tetragonal Al1 As2 Ga1 N4 (I-4); WC; computed Eg 0.00 eV